First-principles data

At the harmonic transition-state theory on rev-vdW-DF2 level, the reaction Rh(C2H4)2(acac)* → Rh(C2H4)(acac)* + C2H4* on Rh(211) precovered with 5.6 CH3 per nm² (1.78 nm² cell, acac: acetylacetonate) (remark: this method missed its lab check on clean surfaces' barriers; DFT didn't follow the whole path; may be too fast, as any rise to the separated fragments isn't counted) shows a log10 of the forward rate constant in s⁻¹ (200 °C) of 9.7, a log10 of the forward rate constant in s⁻¹ (300 °C) of 10.3, a log10 of the forward rate constant in s⁻¹ (400 °C) of 10.7 and a log10 of the reaction probability per collision from the gas (300 °C, if the layer doesn't block it) of -2.1.
According to DD-PBE0 on HSE06 geometries, the complex formed by a B monovacancy and a substitutional C impurity at the N site in h-BN [P63/mmc] (at the measured lattice, charge -1, spin 1/2, about C1 symmetry, nucleus: B with 3 N at 1.46 to 1.59 Å, 3.06 Å from the atom with the most spin) (remark: a lower, rearranged state exists) has an isotropic ¹¹B hyperfine coupling a of -1.51 MHz, an axial ¹¹B hyperfine coupling b (A∥ = a + 2b) of -0.85 MHz, a quadrupole coupling eQVzz/h of ¹¹B of 3.23 MHz and a net spin on the atom (in its Voronoi cell) of 0.018 electrons.
According to rev-vdW-DF2 on r2SCAN+rVV10 geometries, isolated Nb atom on defective free-standing ML 1T-TiS2 (one V_S, upper S sublayer) (remark: the same calculation in r2SCAN+rVV10 missed its lab check) has an energy relative to the free atom (at the transition state for passing through) of -4.69 eV and an energy relative to an adatom on the pristine sheet (at the transition state for passing through) of 1.65 eV.
According to r2SCAN on r2SCAN+rVV10 geometries, one H2O molecule in non-crystalline Hf2Si2O5N2 (at one cell's bottleneck, in a ring of 2 Hf, 4 Si, 1 N and 5 O atoms, centred 1.72 Å from the nearest atom of the undisturbed glass, closest contact H to O 1.38 Å) (remark: not checked against measurements; a learned potential made the glass; for the intact gas, which may also react with the glass) has a barrier to permeation (highest point of the easiest path through the glass, relative to the free gas) of 1.16 eV and a barrier to diffusion (highest point of the easiest path through the glass, relative to the lowest site) of 1.80 eV.
At the HSE06 ΔSCF on r2SCAN geometries level, a Zn atom (with a share of the trapped electrons; neighbours O at 1.92 and 1.95 Å; nearest metal Zn at 2.48 Å; 1.55 Å from the defect) at an O vacancy (charge 0; the missing O was bonded to 4 Zn; nearest metals Zn at 1.5 Å, Zn at 1.5 Å, Zn at 1.9 Å, Zn at 2.4 Å and Zn at 3.4 Å) in amorphous Ga-Zn mixed oxide with a molar Ga-to-Zn ratio of 1:5 (remark: not checked against measurements; a learned potential made the glass) shows a core-level Zn 2p binding-energy shift (relative to its element's mean in the defect-free film) of 0.63 eV.
According to HSE06 ΔSCF, an O atom (bonded to 2 Si at 1.71 to 1.76 Å and 1 Zr at 2.17 Å; 1.5 Å from the defect's centre; 0.7 Å into the amorphous SiO2 from the interface) at an O vacancy (charge +2; 0.3 Å into the amorphous ZrO2 from the interface) in a stack of bilayer of a-ZrO2 on top of a-SiO2 (remark: atoms' shifts narrowly missed their lab check; one small model of the interface; includes a wider rearrangement of the stack; atoms move off their sites; includes this model's interface dipole) has a core-level O 1s binding-energy shift (relative to the mean line inside the amorphous ZrO2 without the defect) of 3.73 eV.
At the rev-vdW-DF2 level, Hf(NH3)I adsorbed on Hf/N-terminated HfN(100) shows a shortest bond from adsorbate Hf to surface N of 2.10 Å, a shortest bond from adsorbate Hf to surface Hf of 3.07 Å, a shortest bond from adsorbate I to surface Hf of 3.06 Å, a Hf-I bond length within the adsorbate of 2.90 Å, a Hf-N bond length within the adsorbate of 2.37 Å and a N-H bond length within the adsorbate of 1.03 Å.
According to HSE06 ΔSCF, a Si atom (bonded to 3 Si at 2.33 to 2.38 Å; 2.1 Å from the defect's centre; 3.0 Å into the Si from the interface) at a Si vacancy (charge -2; 2.9 Å into the Si from the interface) in a stack of SiO2/Si(110) (remark: atoms' shifts narrowly missed their lab check; one small model of the interface; the frozen core made Si's shifts 12% too large in test molecules) has a core-level Si 2p binding-energy shift (relative to the mean line inside the Si without the defect) of -1.40 eV.
According to PW6B95-D3(BJ)//ωB97X-D3(BJ), the precursor complex for the gas-phase Ta(CH3)3Cl2 + SiCl2 → Ta(SiCl2CH3)(CH3)2Cl2 insertion (S = 0) (remark: not checked against measurements) has an enthalpy at 298 K relative to the separated reactants of -20.5 kJ/mol.
According to HSE06 on r2SCAN geometries, an O atom (bonded to 3 Zn at 1.83 to 1.97 Å) in amorphous Ga-Zn oxide (Ga:Zn = 1:2) (defect-free, quenched sample 4) (remark: such values missed their lab check; a learned potential made the glass) has a quadrupole coupling C_Q of ¹⁷O of 5.35 MHz.
At the PBEsol on HSE06 geometries level, the complex formed by a substitutional Al impurity at the Sn site and a substitutional Al impurity at the Sn site in cassiterite (SnO2) (charge 0, spin 1, about C1 symmetry, nucleus: Sn with 6 O at 2.02 to 2.23 Å, 3.74 Å from the atom with the most spin) (remark: not a gapped ground state in this method) shows a net spin on the atom (in its Voronoi cell) of -0.006 electrons.
According to RPBE//rev-vdW-DF2, Al(CH3O)Cl* → Al(CH3O)* + Cl* on the Al-terminated D0₂₃ ZrAl3(110) surface (remark: this method puts whole depositions too far uphill) has a reaction energy (each species adsorbed separately) of 0.55 eV.